First-principles data

DD-PBE0 on HSE06 geometries run on monoclinic HfO2, S_O-Ba_Hf associate, charge -1, spin 1/2, on the O site with 3 Hf at a mean 2.08 Å, about C1 symmetry, nucleus: Hf with 6 O at 2.00 to 2.22 Å and 1 S at 2.51 Å, 2.51 Å from the atom with the most spin (remark: this charge is never the stable one; the isotropic part lacks core polarization) finished: isotropic component of the ¹⁷⁷Hf hyperfine tensor = -8.84 MHz, axial part (A∥ − A_iso)/2 of the ¹⁷⁷Hf hyperfine tensor = 0.81 MHz